Computed values

[r2SCAN meta-GGA] Y6In5Ga [Cmmm, No. 65]: plasma frequency = 3.51 eV, rms Fermi velocity = 5.17 ×10⁵ m/s, resistivity times mean free path = 23.2 ×10⁻¹⁶ Ω m², lowest plasma frequency = 3.38 eV, highest plasma frequency = 3.61 eV, resistivity times mean free path along best axis = 21.9 ×10⁻¹⁶ Ω m²
[r2SCAN meta-GGA] L10 TiGa: plasma frequency = 5.04 eV, rms Fermi velocity = 4.97 ×10⁵ m/s, resistivity times mean free path = 9.90 ×10⁻¹⁶ Ω m², lowest plasma frequency = 4.44 eV, highest plasma frequency = 5.31 eV, resistivity times mean free path along best axis = 8.92 ×10⁻¹⁶ Ω m²
[r2SCAN meta-GGA] LaCu5In7 [Imm2]: plasma frequency = 4.69 eV, rms Fermi velocity = 7.56 ×10⁵ m/s, resistivity times mean free path = 18.1 ×10⁻¹⁶ Ω m², lowest plasma frequency = 4.54 eV, highest plasma frequency = 4.94 eV, resistivity times mean free path along best axis = 16.0 ×10⁻¹⁶ Ω m²
[r2SCAN meta-GGA] MgMnVS4 [Imm2, No. 44]: plasma frequency = 1.26 eV, rms Fermi velocity = 1.78 ×10⁵ m/s, resistivity times mean free path = 60.0 ×10⁻¹⁶ Ω m², lowest plasma frequency = 1.08 eV, highest plasma frequency = 1.45 eV, resistivity times mean free path along best axis = 47.3 ×10⁻¹⁶ Ω m²
[r2SCAN meta-GGA] BiPdIrO6 [P42nm, No. 102]: plasma frequency = 2.00 eV, rms Fermi velocity = 2.68 ×10⁵ m/s, resistivity times mean free path = 38.7 ×10⁻¹⁶ Ω m², lowest plasma frequency = 0.86 eV, highest plasma frequency = 2.38 eV, resistivity times mean free path along best axis = 28.1 ×10⁻¹⁶ Ω m²
[r2SCAN meta-GGA] Ho3Cu4Sn4 [Immm]: plasma frequency = 3.17 eV, rms Fermi velocity = 6.40 ×10⁵ m/s, resistivity times mean free path = 33.4 ×10⁻¹⁶ Ω m², lowest plasma frequency = 2.52 eV, highest plasma frequency = 3.85 eV, resistivity times mean free path along best axis = 24.1 ×10⁻¹⁶ Ω m²
[r2SCAN meta-GGA] La6In5Sb [Immm, No. 71]: plasma frequency = 3.02 eV, rms Fermi velocity = 3.93 ×10⁵ m/s, resistivity times mean free path = 23.2 ×10⁻¹⁶ Ω m², lowest plasma frequency = 2.80 eV, highest plasma frequency = 3.17 eV, resistivity times mean free path along best axis = 22.8 ×10⁻¹⁶ Ω m²
[r2SCAN meta-GGA] Zr6PtSb2 [P-62m]: plasma frequency = 3.22 eV, rms Fermi velocity = 3.63 ×10⁵ m/s, resistivity times mean free path = 17.9 ×10⁻¹⁶ Ω m², lowest plasma frequency = 1.80 eV, highest plasma frequency = 4.96 eV, resistivity times mean free path along best axis = 7.69 ×10⁻¹⁶ Ω m²
[r2SCAN+rVV10] Ba2Sr4Sb3O2 [I4/mmm, No. 139]: plasma frequency = 1.71 eV, rms Fermi velocity = 2.74 ×10⁵ m/s, resistivity times mean free path = 50.5 ×10⁻¹⁶ Ω m², lowest plasma frequency = 0.64 eV, highest plasma frequency = 2.04 eV, resistivity times mean free path along best axis = 35.4 ×10⁻¹⁶ Ω m²
[r2SCAN meta-GGA] ScAg2 [I4/mmm, No. 139]: plasma frequency = 4.43 eV, rms Fermi velocity = 6.20 ×10⁵ m/s, resistivity times mean free path = 16.5 ×10⁻¹⁶ Ω m², lowest plasma frequency = 4.17 eV, highest plasma frequency = 4.55 eV, resistivity times mean free path along best axis = 16.0 ×10⁻¹⁶ Ω m²
[r2SCAN meta-GGA] TiMo3N4 [Pm-3m, No. 221]: plasma frequency = 6.07 eV, rms Fermi velocity = 5.11 ×10⁵ m/s, resistivity times mean free path = 7.56 ×10⁻¹⁶ Ω m², spin polarisation of current = 4 %
[r2SCAN meta-GGA] Ir2Ge3 [R-3c, No. 167]: plasma frequency = 3.34 eV, rms Fermi velocity = 3.33 ×10⁵ m/s, resistivity times mean free path = 17.9 ×10⁻¹⁶ Ω m², lowest plasma frequency = 2.66 eV, highest plasma frequency = 3.64 eV, resistivity times mean free path along best axis = 16.2 ×10⁻¹⁶ Ω m²
[r2SCAN meta-GGA] Sc2CSb [R-3m, No. 166]: plasma frequency = 4.41 eV, rms Fermi velocity = 6.97 ×10⁵ m/s, resistivity times mean free path = 21.2 ×10⁻¹⁶ Ω m², lowest plasma frequency = 1.27 eV, highest plasma frequency = 5.32 eV, resistivity times mean free path along best axis = 15.0 ×10⁻¹⁶ Ω m²
[r2SCAN meta-GGA] PrNiZn [P-62m, No. 189]: plasma frequency = 3.56 eV, rms Fermi velocity = 3.67 ×10⁵ m/s, resistivity times mean free path = 15.6 ×10⁻¹⁶ Ω m², lowest plasma frequency = 3.01 eV, highest plasma frequency = 4.46 eV, resistivity times mean free path along best axis = 9.99 ×10⁻¹⁶ Ω m²
[r2SCAN meta-GGA] HfTi6Sn4 [R-3m, No. 166]: plasma frequency = 1.80 eV, rms Fermi velocity = 1.99 ×10⁵ m/s, resistivity times mean free path = 34.2 ×10⁻¹⁶ Ω m², lowest plasma frequency = 0.89 eV, highest plasma frequency = 2.12 eV, resistivity times mean free path along best axis = 26.0 ×10⁻¹⁶ Ω m²
[r2SCAN+rVV10] La8SbP3Te4 [R-3m, No. 166]: plasma frequency = 2.87 eV, rms Fermi velocity = 5.04 ×10⁵ m/s, resistivity times mean free path = 31.9 ×10⁻¹⁶ Ω m², lowest plasma frequency = 2.34 eV, highest plasma frequency = 3.10 eV, resistivity times mean free path along best axis = 27.7 ×10⁻¹⁶ Ω m²
[r2SCAN meta-GGA] Zr2Ru12P7 [P-6, No. 174]: plasma frequency = 1.60 eV, rms Fermi velocity = 3.38 ×10⁵ m/s, resistivity times mean free path = 65.6 ×10⁻¹⁶ Ω m², lowest plasma frequency = 0.87 eV, highest plasma frequency = 2.49 eV, resistivity times mean free path along best axis = 27.2 ×10⁻¹⁶ Ω m²
[r2SCAN+rVV10] Ba2CaTe2 [P4/mbm, No. 127]: plasma frequency = 0.63 eV, rms Fermi velocity = 2.19 ×10⁵ m/s, resistivity times mean free path = 291 ×10⁻¹⁶ Ω m², lowest plasma frequency = 0.54 eV, highest plasma frequency = 0.67 eV, resistivity times mean free path along best axis = 254 ×10⁻¹⁶ Ω m²
[r2SCAN meta-GGA] Ce2Ni7P4 [Pmn21, No. 31]: plasma frequency = 1.28 eV, rms Fermi velocity = 0.98 ×10⁵ m/s, resistivity times mean free path = 33.2 ×10⁻¹⁶ Ω m², lowest plasma frequency = 0.97 eV, highest plasma frequency = 1.56 eV, resistivity times mean free path along best axis = 24.6 ×10⁻¹⁶ Ω m²
[r2SCAN meta-GGA] YIr2Ga5 [Immm, No. 71]: plasma frequency = 4.50 eV, rms Fermi velocity = 5.87 ×10⁵ m/s, resistivity times mean free path = 15.9 ×10⁻¹⁶ Ω m², lowest plasma frequency = 4.05 eV, highest plasma frequency = 4.99 eV, resistivity times mean free path along best axis = 13.1 ×10⁻¹⁶ Ω m²
[r2SCAN meta-GGA] Ba2MgSn7 [P-4m2]: plasma frequency = 3.59 eV, rms Fermi velocity = 6.49 ×10⁵ m/s, resistivity times mean free path = 26.7 ×10⁻¹⁶ Ω m², lowest plasma frequency = 2.23 eV, highest plasma frequency = 4.10 eV, resistivity times mean free path along best axis = 21.7 ×10⁻¹⁶ Ω m²
[r2SCAN meta-GGA] CaY3Cu4 [R-3m, No. 166]: plasma frequency = 4.74 eV, rms Fermi velocity = 5.50 ×10⁵ m/s, resistivity times mean free path = 12.5 ×10⁻¹⁶ Ω m², lowest plasma frequency = 4.49 eV, highest plasma frequency = 4.86 eV, resistivity times mean free path along best axis = 11.9 ×10⁻¹⁶ Ω m²
[r2SCAN meta-GGA] NbW5Mo2 [I4/mmm, No. 139]: plasma frequency = 7.40 eV, rms Fermi velocity = 9.35 ×10⁵ m/s, resistivity times mean free path = 8.95 ×10⁻¹⁶ Ω m²
[r2SCAN meta-GGA] Sr3Rh4Pb13 [Pm-3n, No. 223]: plasma frequency = 2.27 eV, rms Fermi velocity = 3.35 ×10⁵ m/s, resistivity times mean free path = 35.9 ×10⁻¹⁶ Ω m²